Crystal	Symmetry	System	Functional	Remark	Lowest optical phonon at the zone centre (negative if imaginary) [cm⁻¹]
TlInRuH6	P312	-	DFT (PBEsol)	-	53.35
wurtzite manganese monotelluride	-	-	HSE06 hybrid DFT	not the ground state	36.71
hexagonal NaCdP	P-6m2	-	PET-OMat-S (machine-learned potential)	-	47.26
trigonal ZrAs2O6F2	P-3m1	4 GPa	r2SCAN+D3(BJ)	-	66.71